Calculated properties

Within HSE06 on r2SCAN+rVV10 geometries, an antiparallel bilayer of PtSe2 in AbC AcB stacking (under a vertical pressure of 1 GPa, sites lettered from the bottom, anions in capitals) (remark: not checked against measurements) is found to have a site-averaged interlayer electrostatic potential difference φ_upper − φ_lower of 95.1 mV.
the polar Ab Bc configuration of parallel bilayer BN (under a normal load of 4 GPa, stacking sequence read from the bottom, uppercase = anion) was studied in HSE06 on r2SCAN+rVV10 geometries (remark: not checked against measurements), where its site-averaged interlayer electrostatic potential difference φ_upper − φ_lower equals 200.1 mV.
Within rev-vdW-DF2 with spin-orbit coupling, antiparallel bilayer ZrSe₂ with AbC AcB stacking (ε_biaxial = +4%, registry given bottom first, anions in caps) (remark: not checked against measurements) is found to have a site-averaged interlayer electrostatic potential difference φ_upper − φ_lower of 38.6 mV.
antiparallel bilayer HfSe₂ with AbC AcB stacking (under a normal load of 2 GPa, stacking sequence read from the bottom, uppercase = anion) was studied in HSE06 on r2SCAN+rVV10 geometries (remark: not checked against measurements), where its site-averaged interlayer electrostatic potential difference φ_upper − φ_lower equals 54.3 mV.
Within HSE06 on r2SCAN+rVV10 geometries, antiparallel bilayer SnSe₂ with AbC AcB stacking (under a normal load of 8 GPa, stacking sequence read from the bottom, uppercase = anion) (remark: not checked against measurements) is found to have a site-averaged interlayer electrostatic potential difference φ_upper − φ_lower of 81.7 mV.
an antiparallel bilayer of PtS2 in AbC AcB stacking (under a vertical pressure of 1 GPa, sites lettered from the bottom, anions in capitals) was studied in HSE06 on r2SCAN+rVV10 geometries (remark: not checked against measurements), where its site-averaged interlayer electrostatic potential difference φ_upper − φ_lower equals 109.0 mV.
antiparallel bilayer SnS₂ with AbC AcB stacking (ε_biaxial = +2%, registry given bottom first, anions in caps) was studied in HSE06 on r2SCAN+rVV10 geometries (remark: not checked against measurements), where its site-averaged interlayer electrostatic potential difference φ_upper − φ_lower equals 8.1 mV.
Within HSE06 on r2SCAN+rVV10 geometries, an antiparallel bilayer of HfS2 in AbC AcB stacking (at -2% biaxial strain, sites lettered from the bottom, anions in capitals) (remark: not checked against measurements) is found to have a site-averaged interlayer electrostatic potential difference φ_upper − φ_lower of 31.2 mV.
Within rev-vdW-DF2 with spin-orbit coupling, a parallel bilayer of InSe in AbbA BccB stacking (at -2% biaxial strain, sites lettered from the bottom, anions in capitals) (remark: not checked against measurements) is found to have a site-averaged interlayer electrostatic potential difference φ_upper − φ_lower of -15.3 mV.
α-In₂Se₃-structured bilayer In₂S₃ with cation coordination 4-6-6-4 and site sequence AbBcA BaCcB from bottom to top (stacking notation starts at the bottom, capitals mark anions) was studied in HSE06 on r2SCAN+rVV10 geometries (remark: not checked against measurements; a layer's own planes slip at some shifts, so it may keep its form only by symmetry), where its site-averaged interlayer electrostatic potential difference φ_upper − φ_lower equals -10.1 mV.
double-layer α-In₂Se₃ with an AbBcA lower layer (4-fold side down) and a BaCcB upper layer (4-fold side up) (under a normal load of 1 GPa, stacking sequence read from the bottom, uppercase = anion) was studied in rev-vdW-DF2 with spin-orbit coupling (remark: not checked against measurements; a layer's own planes slip at some shifts, so it may keep its form only by symmetry), where its site-averaged interlayer electrostatic potential difference φ_upper − φ_lower equals 42.7 mV.